Simulation summary

Compound  Space group  Functional  ΔE_f [eV atom⁻¹]  observed
tetragonal SnMg2Y  P4/mmm  DFT-r2SCAN  -0.5  -
rhombohedral KIO3  R3m  DFT-r2SCAN  -1.0  KIO3 (monoclinic): formation enthalpy = -500 kJ/mol
monoclinic iron disulfide (FeS2)  C2/m  DFT-r2SCAN  -0.4  FeS2 (pyrite, Pa-3): formation enthalpy = -171.5 kJ/mol (298.15 K)
LuCu3Fe4O12  Im-3  r²SCAN+U  -1.5  -
Y5GaSe5  C2/m  r²SCAN+rVV10  -1.9  -
monoclinic CdAgCl4  P2_1/c  r²SCAN+rVV10  -1.0  -
L12 triuranium silicide  -  DFT-r2SCAN  -0.2  U3Si (I4/mcm): formation enthalpy = -22 kcal/mol (298 K)
tetragonal Al4Au3PtY2  P-4m2  DFT-r2SCAN  -0.9  -
La3Cu4Ag2  C2/m  DFT-r2SCAN  -0.2  -
MnTl2SnPo4  I-42m  r²SCAN+rVV10  -0.2  -
monoclinic WEuF6  C2/m  r²SCAN+U  -3.3  -
AgInW2O8  C2/c  DFT-r2SCAN  -2.0  -